compound	symmetry	theory	decomposition energy (negative if stable) [meV per atom]
SnTlF7	P2_1, No. 4	r²SCAN+rVV10	10
RbBF4	P42/nmc	r2SCAN meta-GGA	11